{"formula": "monoclinic ordered Sn₀.₅Ge₂Si₀.₅N₄", "sg": "C2/m", "case": "neutral N vacancy (next to 3 Ge and 1 Sn), 28-atom host supercell", "xc": "DFT (PBE)", "average outward displacement of the defect's nearest neighbors [angstrom]": -0.026, "maximum displacement of a host atom from its unrelaxed position [angstrom]": 0.341}
{"formula": "rhombohedral ordered Ge₁.₅Si₁.₅N₄", "sg": "R3", "case": "In at the Ge position, 1-in-6 replacement", "xc": "PBE+D3", "remark": "doubtful: it includes the strain energy of another functional's geometry", "substitution energy E_sub [eV]": 2.43}
{"formula": "rhombohedral B₂CS (112̄0)", "sg": "R3m", "case": "thickness t = 8.7 Å", "xc": "DFT (PBEsol)", "conduction band minimum below the vacuum level [eV]": 4.21}
{"formula": "TiTa2Ru3", "sg": "P4/mmm", "case": "(101) surface, 11.6 Å film", "xc": "DFT (PBEsol)", "mean NN distance [angstrom]": 2.598, "distance between the top and bottom atomic planes of the slab [angstrom]": 10.38, "minimum interatomic distance [angstrom]": 2.476}
{"formula": "WMoAl10", "sg": "P312", "xc": "DFT (PBE)", "N(E) within ~0.4 eV of EF [states/eV per atom]": 0.194}
{"formula": "orthorhombic BiScO₂Se", "sg": "Cmcm", "xc": "DFT (PBE)", "E_form [eV/atom]": -1.87}
{"formula": "orthorhombic NiFe₅ (010)", "sg": "Cmmm", "case": "thickness t = 12.1 Å", "xc": "DFT (PBE)", "net magnetization [μB/atom]": 2.31}
{"formula": "monoclinic Ca₄Se₃SO₁₂", "sg": "Pm", "xc": "DFT (PBE)", "mass density [g/cm^3]": 3.470, "mean NN distance [angstrom]": 1.826, "lattice parameter a [angstrom]": 5.338, "b-axis lattice constant [angstrom]": 8.485, "unit-cell parameter c [angstrom]": 6.565, "lattice angle β of the conventional cell [degrees]": 90.45}